## single Mn adatom on θ-TaN(0001), with a full layer of NH in the places of the next N
r2SCAN+rVV10 results
remark: this method missed its lab check on barriers; the program warned about an electronic state; the slab's magnetism may be an artefact; an idealized termination
hopping diffusion barrier in the easiest direction: 0.658 eV

## alpha-beryllium oxide, hafnium replacing beryllium, +2 charge state, excluding phonon scattering by free carriers, isotropic average
PBEsol (partly with r2SCAN force constants) + T-matrix and Boltzmann transport results
remark: the same calculation in r2SCAN missed its lab check on dopants that give free carriers; the defect's scattering is probably a little low; rough, as a distortion around the defect is nearly unstable
lattice thermal conductivity at 300 K (1e17 defects/cm³): 369 W/(m K)
lattice thermal conductivity at 300 K (1e18 defects/cm³): 355 W/(m K)
lattice thermal conductivity at 300 K (1e19 defects/cm³): 292 W/(m K)
lattice thermal conductivity at 300 K (1e20 defects/cm³): 128 W/(m K)
lattice thermal conductivity at 300 K (1e21 defects/cm³): 25.4 W/(m K)

## bare TiN(100) surface, MoCl5 adsorbed on a full inhibitor layer of methanethiol (bound by MeSH → CH3S* + ½ H2; 6.2 per nm²), 1.78 nm² supercell
r2SCAN+rVV10 results
remark: not checked against measurements; it binds more strongly between the inhibitors; its electronic state is in doubt; the adsorbed precursor is ionized, so this holds only at about one per cell
molecular adsorption energy (negative if bound): -1.57 eV

## a-InGaZnO (In:Ga:Zn = 5:1:6), O atom (bonded to 1 In and 3 Zn; 3.13 Å from the defect) at interstitial H (charge -1; as a hydroxyl; nearest metals Zn at 2.4 Å, Ga at 2.5 Å, Zn at 2.6 Å, In at 2.8 Å and In at 3.0 Å)
r2SCAN meta-GGA results
remark: not checked against measurements; a learned potential made the glass; it may ionize in a larger cell; metals trap two of the electrons, and in HSE06 such forms are almost never as stable as charge +1; without the cell's charged background, about 0.2 eV higher per unit of positive charge; with the core hole its sign may differ
initial-state O 1s binding-energy shift (relative to its element's mean in the defect-free film): 0.23 eV
initial-state O 1s binding-energy shift (relative to the same atom without the defect): -0.06 eV

## SiON wet-etch step in which HF cleaves the Si-O bond of the model cluster Si(OSiH3)2(NH2)-OSiH3 in water, microsolvated by 3 extra waters, 1 mol/L etchant, associative route
ωB97M-V/C-PCM//B3LYP-D4 results
remark: this method missed its lab check; the vibrations don't confirm a saddle
Gibbs energy of the fourth transition state relative to the separated reactants (Si-O breaks, 25 °C): 8.9 kJ/mol

## appearance of I⁺ from gaseous BaI2 under electron impact (co-products: BaI + 2 e⁻)
PBE0-D3(BJ)//ωB97X-D3(BJ) results
remark: not checked against measurements
thermochemical threshold energy at 0 K: 14.12 eV

## single Mg adatom on Si(111), with one CH3 on each top Si atom
r2SCAN+rVV10 results
distance to the nearest H atom (at its lowest site): 3.51 Å
height above the clean surface's outermost atom (at its lowest site): 3.16 Å
Bader charge (at its lowest site): 0.05 e
magnitude of its Hirshfeld spin moment (at its lowest site): 0.00 μB

## H scission step SiHOC(CF3)(CHC(CF3)(O))* → SiOC(CF3)(CHC(CF3)(O))* + H* on the (0001) facet of Ru
r2SCAN+rVV10//rev-vdW-DF2 results
remark: not checked against measurements
reaction energy (each species adsorbed separately): -0.37 eV